Task: estimate the RPBE on rescaled rev-vdW-DF2 geometries result for S substituting for one Ti atom 4.2 Å beneath the Si-terminated (021) surface of C49-TiSi2 (axes a < c < b, S relaxes off the site) (remark: the same calculation in rev-vdW-DF2 missed its lab check on pure metals; the real surface would probably be partly covered by its own adatoms).
Answer: substitution energy (S taken from gaseous H2S minus H2, Ti returned to solid Ti) 4.65 eV

Q: What does r2SCAN+rVV10 give for a shorted capacitor of wurtzite Al0.67Sc0.33N (0001) on Ti-ended TiN(111) and under W(110) (8 cation planes thick, ordered alloy with zigzag chains of the rarer cation, rock-salt TiN and bcc W strained to fit the film, abrupt single-domain model, polarized toward the top interface) (remark: not checked against measurements; the bottom electrode is strained by up to 5.6%)?
A: The out-of-plane polarization in the film's middle as a share of the bulk's is 105 %.

Task: estimate the r2SCAN ΔSCF result for an O atom (bonded to 1 Si at 1.61 Å and 1 Ti at 1.89 Å with an angle of 116°; 4.2 Å from the defect's centre; 1.9 Å into the amorphous SiO2 from the electrode's outer plane) at La on Si's site (2.9 Å into the amorphous SiO2 from the electrode's outer plane) in a stack of TiN(001)–amorphous SiO2–TiN(001) junction with O added at an areal density of 1.7 nm⁻² (remark: atoms' shifts narrowly missed their lab check; one small model of the interface; atoms move off their sites; the oxide's binding energies are probably too high).
Answer: core-level O 1s binding energy (from the Fermi level, calibrated to one measured line) 530.15 eV

Task: estimate the PBEsol result for a single layer of NbOI2-type NbOBr2 (at +2% strain along the metal-oxygen chain axis with the other axis held, relaxed from a polar start) (remark: not checked against measurements).
Answer: 2D stress along the metal-oxygen chain axis (positive if tensile) 1.81 N/m and 2D stress along the halogen-bridged axis (positive if tensile) 0.12 N/m

Task: estimate the B3LYP-D4/C-PCM result for the third transition state in the aqueous cleavage of the Si-O bond of Si(OSiH3)3-OSiH3 (a cluster model of SiO2) by HF with H3PO4 (3 further explicit waters, etchant at 1 mol/L, its parts already together, associative path; at this point: Si-O breaks).
Answer: Si-O distance (bond to the leaving group) 2.334 Å and magnitude of the imaginary frequency 95 cm-1

Task: estimate the TASK result for a V_O–2F complex near the o-Hf0.5Zr0.5O2(100)/a-Al2O3 interface (0.0 Å into the amorphous Al2O3 from interface 1) (remark: one site in one model; the same calculation in HSE06 missed its lab check).
Answer: transition level above valence band of orthorhombic Hf0.5Zr0.5O2 (0/-2) 4.98 eV

Q: What does optB88-vdW//rev-vdW-DF2 give for SiH3CH3 adsorbed on Ru/Si-terminated CsCl-type RuSi(110) precovered with 6.2 CO per nm² (0.97 nm² cell) (remark: the same calculation in rev-vdW-DF2 missed its lab check on clean surfaces; it may split as it lands)?
A: The adsorption energy (negative if bound) is -0.92 eV and the change in adsorption energy from the clean surface (positive if weaker) is 0.54 eV.

Task: estimate the PBEsol result for manganese diffusing interstitially in baddeleyite (zirconium(IV) oxide) (path: the lowest for long-range travel along one line, charge +2) (remark: a change of spin could lower the barrier; not checked against measurements).
Answer: migration barrier 3.08 eV

Q: What does r2SCAN-D4//PBE0-D3(BJ) give for the gas-phase reaction CHCCHCCO → CHCCHC + CO (remark: not checked against measurements; a species has a lower, rearranged form)?
A: The reaction enthalpy at 298 K is 410.2 kJ/mol.

Task: estimate the r2SCAN+rVV10 result for Pca2₁ HfO2 with 12.5% Y on cation sites, compensated by vacancies on 3.12% of O sites ((001) film at +2% biaxial strain, one quasi-random Hf28Y4O62 cell, uniform polarization reversal with the polar and spacer layers swapping roles) (remark: this method missed its lab check; real films switch at far lower fields).
Answer: intrinsic coercive field from the path's steepest slope (forward) 9.9 MV/cm and intrinsic coercive field from the path's steepest slope (backward) 4.7 MV/cm

Task: estimate the HSE06 result for interstitial C near the interface of amorphous Al2O3 on amorphous InGaZn4O7 (5.7 Å into the amorphous InGaZn4O7 from interface 2, bonded to 3 O at charge +4, bonded to 1 In + 2 O at charge +2) (remark: one site in one model; one charge is only metastable; includes a wider rearrangement of the stack; not converged with the cell's size; an unsure charge correction; its depth differs with its charge; this method missed its lab check; includes rebonding).
Answer: mass-weighted displacement ΔQ between the charge states (+4/+3) 27.4 amu^½ Å

Task: estimate the HISS result for the F_i–Fe_Ga pair in wurtzite gallium mononitride (net spin 3 μB at charge +1 and 4 μB at charge 0, in a metastable form at charge 0) (remark: the same atoms are lower as another defect; may be a broken-symmetry spin state; the pair isn't bound at some charges; from an extrapolated curve; such barriers missed their lab check, and real ones can be far lower).
Answer: classical capture barrier from the configuration-coordinate curves (electron capture at charge +1) 1.91 eV